{"formula": "anatase titania", "case": "vacancy on the Ti sublattice (V_{Ti}), total magnetic moment 2 μB for q = 0 and 1 μB for q = -1, metastable configuration at q = 0", "xc": "DD-r2SCAN", "remark": "one charge is never the lowest (negative U); one vibration describes it poorly; such values missed their lab check", "accepting-mode phonon energy ħΩ for charge state 0, along the 0/-1 configuration coordinate [meV]": 17, "Huang–Rhys factor S for relaxation in charge state -1 from the geometry of charge state 0": 76, "accepting-mode phonon energy ħΩ for charge state -1, along the 0/-1 configuration coordinate [meV]": 25, "free-to-bound emission linewidth at 0 K (electron capture in charge state 0) [eV]": 0.43}